Calculated properties

At the r2SCAN+rVV10 level, one Mg adatom on free-standing monolayer h-BN carrying a single Stone-Wales defect (at its most stable site) (remark: the atom heals the defect) shows a vertical displacement from the sheet midplane, upward positive of 3.60 angstrom, a Bader charge of Mg of 0.06 e, a site-projected moment of Mg (Hirshfeld scheme) of 0.00 Bohr magnetons, a net spin moment of 0 Bohr magnetons, a nearest-neighbor Mg–B distance of 3.74 angstrom and a nearest-neighbor Mg–N distance of 3.79 angstrom.
At the optB88-vdW//r2SCAN+rVV10 level, the reaction HfI4 → HfI3* + I* at a full inhibitor layer of acetylacetone (enol) (bound by Hacac → C5H7O2* + ½ H2; 2.7 per nm²) on clean (111) facet of Cu (surface cell area 1.48 nm²) (remark: not checked against measurements; the inhibitors move aside, over an unknown barrier) shows a reaction energy before product desorption, relative to the separated reactants of -2.92 eV.
According to r2SCAN+rVV10 on rescaled rev-vdW-DF2 geometries, Cl in place of one Si atom 2.6 Å below the Si-terminated MnP-type RhSi(011) surface (axes b < a < c) (remark: the same calculation in rev-vdW-DF2 missed its lab check on pure metals) has a substitution energy of Cl for Si (Cl referenced to gas-phase HCl minus ½ H2, Si to solid Si) of 4.26 eV and an E_seg (vs. equivalent site 4.2 Å deep, negative when this site is preferred) of 0.70 eV.
According to r2SCAN+rVV10//rev-vdW-DF2, the reaction Al(CH3)3Cl* + ScCl2* → Al(CH3)2Cl* + Sc(CH3)Cl2* on Al/Sc-terminated Al3Sc(111) (remark: the same calculation in rev-vdW-DF2 missed its lab check; an adsorbate has partly split; the saddle is only one stage's, and another may be higher; DFT didn't follow the whole path) has an activation energy Ea (reference: reactants adsorbed separately) of 0.18 eV.
At the LC-ωPBE-D3(BJ)/SMD//B3LYP-D4 level, the aqueous cleavage of the Si-Ge bond of SiH(OH)2-GeH3 (a cluster model of SiGe) by F⁻ (3 further explicit waters, etchant at 1 mol/L, associative path) (remark: this method missed its lab check; in ωB97M-V/SMD it lies below a neighboring minimum, so is no barrier from that side) shows a ΔG(isolated reactants → transition state 2) for cleavage of the Si–Ge bond at 25 °C of 51.0 kJ mol⁻¹.
According to r2SCAN+rVV10, a neutral Te atom on P's site in H-covered InP(001), 2×2 reconstructed (every dimer bearing a single H, lateral cell area of 1.39 nm²) has a mean Te–host bond length d_avg at a site in the third atomic layer of 2.90 angstrom, a mean length of the Te atom's bonds to the host (in the fifth atomic layer) of 2.87 Å, a mean length of the Te atom's bonds to the host (in the seventh atomic layer) of 2.86 Å and a mean length of the Te atom's bonds to the host (in the ninth atomic layer) of 2.85 Å.
At the TASK on r2SCAN geometries level, InGaZnO4 (space group R3m) doped with 1.4×10²¹ cm⁻³ Al on 11.1% of the Zn sites (crystalline, separate Ga and Zn layers, periodic dopants (q = 0), undoped r2SCAN cell, w/o SOC) (remark: not checked against measurements) shows a Fermi level position above the CBM (pristine host, same electron density, compensating jellium) of 1.262 eV.
At the HSE06 level, AlB2-type ZrB2 (at the r2SCAN equilibrium geometry) shows a ρλ along the a axis at constant λ of 22.0 ×10⁻¹⁶ Ω m², a c-axis ρ₀λ figure of merit in the constant-mean-free-path approximation of 23.7 ×10⁻¹⁶ Ω m² and a ρ×λ figure of merit (constant mean free path, from the isotropic average of the conductivity tensor) of 22.5 ×10⁻¹⁶ Ω m².
At the PBEsol level, the Fe_Pt defect in Pt (remark: this method missed its lab check) shows a change in defect formation energy at -1.5% volumetric strain under hydrostatic deformation of -75 meV, a change in defect formation energy at +1.5% volumetric strain under hydrostatic deformation of 67 meV, a change in defect formation energy at -2% biaxial strain in the (111) plane of -60 meV, a change in defect formation energy at +2% biaxial strain in the (111) plane of 93 meV, a ΔE^f (σ ∥ [100], ε = -1%) of -8 meV and a ΔE^f (σ ∥ [100], ε = +1%) of 8 meV.
According to r2SCAN on r2SCAN+rVV10 geometries, a surface Mo atom (bonded to O and 10 Mo, and to N of the adsorbate; 1.1 Å below the adsorbate-free surface's top heavy atom) beside the adsorbed product of the step NH3 → NH2* + H* (NH3 dissociates at a bond to H) on Mo(110) with half a monolayer of O adsorbed at three-fold hollows in a (2×1) pattern (surface coverage 0.89 nm⁻²) (remark: the product may have lower forms) has a ground-state Bader charge of Mo of 0.60 e and a q_Bader(Mo) with the core hole (hole charge included) of 0.14 e.
According to r2SCAN ΔSCF, an O atom (of a hydroxyl; neighbours In at 2.14 Å (which has 6 O), In at 2.17 Å (5 O); H at 0.967 Å; 0.97 Å from the defect) at interstitial H (charge +1; as a hydroxyl; nearest metals In at 2.6 Å, In at 2.7 Å, Ga at 3.0 Å, Ga at 3.1 Å and Zn at 3.1 Å) in reduced-density amorphous InGaZnO4 (ρ = 5.24 g cm⁻³) (remark: a learned potential made the glass; without the cell's charged background, about 0.2 eV higher per unit of positive charge) has an O 1s BE shift vs. mean O BE of the defect-free film of 1.17 eV.
At the r²SCAN level, an O atom (bonded to 2 In, 1 Ga and 1 Zn; to 1 In, 1 Ga and 1 Zn without the defect; 3.63 Å from the defect) at an O vacancy holding one H (charge +1; as H on metal; the missing O was bonded to 1 In, 2 Ga and 1 Zn; nearest metals Ga at 2.0 Å, Ga at 2.2 Å, Zn at 2.2 Å, In at 2.6 Å and Ga at 2.9 Å) in a-In–Ga–Zn–O with cation ratio In:Ga:Zn = 2:3:1 (remark: such values missed their lab check; a learned potential made the glass; includes a lasting rearrangement of the glass) shows a ¹⁷O quadrupole coupling C_Q (eQV_zz/h) of 3.87 MHz and a ηQ of 0.18.
According to CCSD(T)//ωB97X-D3(BJ), dissociative ionization of gaseous TaOCl2 into TaOCl + Cl⁺ + 2 e⁻ by electron impact (remark: not checked against measurements; a ground state's spin is unsure; lacks the spin-orbit correction) has a reaction threshold energy from thermochemistry at 0 K of 18.21 eV.
According to HSE06, V_O with NH added, near the amorphous Al2O3/amorphous InGaZnO4 interface (depth in a-Al2O3 = 0.4 Å, relative to interface 2) (remark: one site in one model; the passivant doesn't stay bonded at the defect) has a total spin magnetization in charge state +3 of 1 Bohr magnetons and a Hirshfeld spin on the main spin-bearing atom, N, q = +3 of 0.62 Bohr magnetons.
According to PBEsol, Ni [Fm-3m] (under (111)[11-2] shear, all other stress components relaxed) has an effective elastic constant of the slowest sound wave at shear strain γ = 12.2% of 13.1 GPa.
According to transition-state theory on rev-vdW-DF2//r2SCAN+rVV10, the reaction RuCpEt(CO)2 → C9H9O2Ru* + H* (by C-H scission; RuCpEt(CO)2 = dicarbonyl(cyclopentadienyl)(ethyl)ruthenium) at a full inhibitor layer of butanethiol (bound by BuSH → C4H9S* + ½ H2; 5.7 per nm²) on clean (0001) facet of Ru (supercell area 1.57 nm², p_gas = 10 Pa) (remark: not checked against measurements; from a constrained structure, not a true saddle; the inhibitors move aside, over an unknown barrier; with estimated vibrations) has an Arrhenius activation energy at 250 °C, relative to the adsorbed state of 5.30 eV, a lg(k/s⁻¹) for the reaction starting from the adsorbed state, 250 °C of -40.0 and a log10 of the probability of reaction per gas-surface collision at 250 °C of -56.2.
According to r2SCAN on HSE06 geometries, the H_i–V_O pair in α-quartz GeO2 (charge 0, spin 1/2, about C1 symmetry, nucleus: O with 2 Ge at 1.74 to 1.79 Å, 4.25 Å from the atom with the most spin) (remark: this charge is never the stable one; in a test radical the isotropic part was over 25% off the all-electron value) has an isotropic part of the ¹⁷O hyperfine tensor of -56.8 MHz and an anisotropic ¹⁷O hyperfine coupling constant b (A∥ = a + 2b) of -11.6 MHz.
According to CCSD(T)//PBE0-D3(BJ), the gas-phase reaction MoCl3(NH2)2 → MoCl2(NH2)2 + Cl has a bond strength as the dissociation enthalpy at T = 298 K of 281.5 kJ mol⁻¹.
At the r²SCAN level, the 12 O atoms (those within 4 Å of the defect) at an O vacancy (charge 0; the missing O was bonded to 1 In, 1 Ga and 2 Zn; nearest metals Ga at 1.7 Å, In at 1.9 Å, Zn at 2.4 Å, Zn at 2.9 Å and Zn at 2.9 Å) in a-In–Ga–Zn–O with cation ratio In:Ga:Zn = 3:1:2 (remark: not checked against measurements; a learned potential made the glass; includes a lasting rearrangement of the glass) shows a mean initial-state O 1s core-level shift (CLS) in binding energy vs. the same atoms without the defect of 0.08 eV.
According to RPBE//rev-vdW-DF2, SiCl2CH3 adsorbed on Si-terminated TaSi2(10-12) (remark: the same calculation in rev-vdW-DF2 missed its lab check) has an E_f (vs. CH4(g), SiH4(g), HCl(g), H2(g)) of -1.13 eV.
At the RPBE ΔSCF on r2SCAN+rVV10 geometries level, an S atom (bonded to 2 H, and to Ir of the surface) of intact adsorbed H2S on O-covered Ir(111) (0.25 ML, fcc sites, 2×2) (surface coverage 0.98 nm⁻²) (remark: not checked against measurements) shows a sulfur 2p3/2 core-electron binding energy shift (ΔCEBE) from S bonded to 2 H in gaseous H2S, after addition of the work function of the surface without adsorbate of -0.89 eV.
At the r2SCAN on r2SCAN+rVV10 geometries level, a free-standing (001) film of 6 cation layers cut from tetragonal (P42/nmc) ZrO2 (indexed on a 3.6 × 3.6 × 5.2 Å cell, with 2 HCl taken up on each face per 26 Å² cell) (remark: not checked against measurements; sensitive to the arrangement of H) shows a magnitude of the vacuum potential step across the slab of 0.00 eV.
At the r2SCAN+rVV10 level, rutile TiO2 with 1 Ti replaced by In and 1 interstitial lithium in a supercell of 8 formula units (stress-free P1 structure, lowest-energy arrangement identified) (remark: not checked against measurements) shows an O weight at the valence band maximum (VBM) of 0.98, a CBM Ti fraction of 0.94 and a CBM O fraction of 0.05.
At the ωB97M-V without VV10//ωB97X-D3(BJ) level, gaseous GeMeBr (name: bromo(methyl)germanium) shows a permanent dipole moment (PDM) of 2.40 D.
According to r²SCAN, the O_Si defect in Si (charge 0, C2v symmetry, local vibrational mode: the 2nd highest of 2, mostly of atoms other than the defect's O) has a harmonic frequency of 547 cm^-1, a harmonic vibrational frequency (64-site supercell, single k-point) of 545 cm^-1 and an ω_harm (¹⁶O→¹⁸O at defect O) of 545 cm^-1.
According to r²SCAN, silver impurity at the CSL Σ5 (310)[001] symmetric tilt boundary in fcc rhodium (solute coverage of one atom per 0.91 nm²) (remark: only its sign was checked against measurements) has a Δ(2γ_int) per solute atom in the Rice-Wang model, solute in the as-cleaved position (negative = embrittling) of -0.48 eV and a work of separation with solute minus that without, per area (solute not moved to another surface site after cleavage) of -0.08 J/m².
At the RPBE level, the bcc W(001) / 4 atomic planes of rock-salt TiN(001) / bcc W(001) junction (listed from the bottom up, strained by up to 2.9%, close-packed rows parallel) (remark: the same calculation in r2SCAN missed its lab check; an idealized interface) shows a W_adh (TiN/upper W) of 4.62 J/m².
At the transition-state theory on ωB97M-V//r2SCAN+rVV10 level, methoxytrimethylsilane adsorbed on a-HfO2 with a surface OH coverage of 6.7 per nm² (surface cell area 1.19 nm²) (remark: not checked against measurements; one patch of a glass that a learned potential made) shows an Arrhenius activation energy Ea,des for desorption of the intact molecule, T = 250 °C of 1.30 eV, a base-10 logarithm of the rate constant for desorption of the intact molecule in s⁻¹ at 150 °C of 3.3, a base-10 logarithm of the rate constant for desorption of the intact molecule in s⁻¹ at 250 °C of 6.3, a base-10 logarithm of the rate constant for desorption of the intact molecule in s⁻¹ at 350 °C of 8.3 and a base-10 logarithm of the rate constant for desorption of the intact molecule in s⁻¹ at 450 °C of 9.7.
At the scalar-relativistic r2SCAN level, a pair of neutral Si and Xe atoms in vacuum (μ < 0 if Xe is δ−, lowest-energy electronic solution found) shows a dipole moment at R = 0.25 Å of 1.35 D, a dipole moment at R = 0.3 Å of 1.43 D, a dipole moment at R = 0.35 Å of -4.11 D, a dipole moment at R = 0.4 Å of -2.70 D, a dipole moment at R = 0.45 Å of -1.84 D and a dipole moment at R = 0.5 Å of -2.39 D.
At the transition-state theory on ωB97M-V//r2SCAN+rVV10 with a CCSD(T) cluster correction level, the reaction N-SiH2I* + NH3 → N-SiH2(NH2)* + HI (co-reactant's ligand exchange; following N-H* + SiH2I2 → N-SiH2I* + HI; the grafted Si is bonded to one NH of the surface) on β-Si3N4(0001) bearing 6.0 NH2 groups and 6.0 NH groups per nm² (1.50 nm² supercell) (remark: r2SCAN+rVV10 missed its lab check on barriers; the products lie above the transition state) shows a log10(k/s⁻¹) from the adsorbed state at 300 °C of 7.2 and a log10(k/s⁻¹) from the adsorbed state at 400 °C of 7.8.
At the r2SCAN+rVV10 level, the reaction Ru(CO)3(tmm·H)* + H2 → Ru(CO)2(tmm·H)(H2)* + CO on non-crystalline Al2O3 with 7.2 OH groups per square nanometre and Ru(CO)3(tmm·H) grafted onto O by reaction of Ru(tmm)(CO)3 with a surface O-H group (surface cell area 1.11 nm²) (remark: not checked against measurements; one patch of a glass that a learned potential made; the precursor's own reaction is doubtful; the slab has a lower form) shows a reaction energy before product desorption, relative to the separated reactants of 0.93 eV, an energy of the separated products relative to the separated reactants of 1.15 eV and a by-product desorption energy of 0.22 eV.
According to r2SCAN + defect scattering theory, the O_i defect in Ni2Al3 [P-3m1] (remark: not checked against measurements; another form has nearly the same energy) has a Δρ0,avg/c in the dilute limit of 16.5 μΩ cm per at.%, an a-axis residual resistivity per atomic percent in the dilute limit of 13.0 μΩ cm per at.% and a c-axis residual resistivity per atomic percent in the dilute limit of 23.5 μΩ cm per at.%.